## tetragonal PdCo3 (P4/mmm, no. 123), neutral Pd-site vacancy, 32-atom cell
r²SCAN results
mean outward NN displacement Δr around the defect: -0.066 angstrom
largest displacement magnitude among host-lattice atoms: 0.147 angstrom

## tetragonal BiIn2Ca (P4/mmm, no. 123), neutral antisite In on the Ca sublattice, 32-atom cell
r²SCAN results
mean outward NN displacement Δr around the defect: -0.031 angstrom
largest displacement magnitude among host-lattice atoms: 0.044 angstrom

## triclinic Al3B5N5P3 (P1, no. 1), neutral antisite P on the Al sublattice (site 3 of 3), 32-atom cell
HSE06+D3 results
mean outward NN displacement Δr around the defect: 0.182 angstrom
largest displacement magnitude among host-lattice atoms: 0.477 angstrom

## tetragonal LaCaSe2 (I4_1/amd, no. 141), neutral Se-site vacancy, 32-atom cell
r²SCAN results
mean outward NN displacement Δr around the defect: -0.009 angstrom
largest displacement magnitude among host-lattice atoms: 0.040 angstrom